First-principles data

Formula	Space group	Case	Functional	Remark	Defect formation enthalpy ΔHf [eV]
AlBN2	#156	neutral B vacancy (site 2 of 2), 32-atom supercell, -2% in-plane biaxial strain, (0001)-oriented in the ordered crystal's frame, pure-element reservoirs	PBEsol+D3(BJ)	-	7.46
GeSi5N8	#6	neutral N vacancy (site 6 of 8), 28-atom supercell, elemental reference states	SevenNet-0 (machine-learned potential)	-	5.51
W2S3Te	P3m1	neutral S vacancy (site 3 of 3), 24-atom cell, from the pure elements	MACE-MPA-0+D3(BJ) (machine-learned potential)	-	3.61
hafnium zirconate (HfZrO4)	#115	neutral Zr-on-Hf antisite, 24-atom supercell, elemental reference states	DFT (PBEsol)	doubtful	-0.02
tungsten(IV) selenide (WSe2)	#194	neutral Se vacancy, -3% biaxial (0001) strain, 24-atom supercell, Se-rich conditions	PBE+D3(BJ)	-	2.66
MgZnO2	#166	neutral Mg-on-Zn antisite, biaxial ε∥ = +2.4% in (0001) ({111} in cubic indices), 28 atoms/cell, μi from the pure elements	MACE-MPA-0 (machine-learned potential)	-	-2.81
CoNi2S4	#141	neutral Ni vacancy, 28-atom supercell, elemental reference states	r2SCAN+rVV10	doubtful: it includes the strain energy of another functional's geometry	2.59
L12 trinickel silicide	-	neutral H in an interstitial position, 32-atom simulation cell, Si-rich chemical potentials	DFT (PBE)	-	-0.11
Ag5Pb2O6	#162	neutral Pb-on-Ag antisite (3-fold site), 26-atom supercell, elemental reference states	DFT (PBEsol)	-	-0.67
Th3Al2	#127	neutral Th vacancy (6-fold site), 30-atom simulation cell, Th-rich chemical potentials	DFT (PBEsol)	-	2.61
3C-carborundum	-	neutral Si-on-C antisite, 54-atom simulation cell, Si-rich chemical potentials	SevenNet-l3i5 (machine-learned potential)	-	2.34
Zr2Sn2S3Se5	#1	neutral S-on-Se antisite (site 1 of 5), 24-atom supercell, elemental reference states	optB86b-vdW	doubtful: it includes the strain energy of another functional's geometry	-0.34
MoN	P63/mmc	neutral Mo vacancy (site 1 of 2), 32-atom cell, Mo-rich	PET-MAD-S 1.6 (machine-learned potential)	-	0.56
Al2AsPO8	#82	neutral interstitial O, 24-atom supercell, elemental reference states	RPBE	doubtful: it includes the strain energy of another functional's geometry	2.12
In2AlN3	#8	neutral N vacancy (site 4 of 6), 24-atom supercell, elemental reference states	MACE-MPA-0 (machine-learned potential)	-	0.74
GaAlSb2	#160	neutral Ga-on-Sb antisite (next to 3 Al and 1 Ga), 28-atom supercell, elemental reference states	DFT (r2SCAN)	doubtful: it includes the strain energy of another functional's geometry	2.12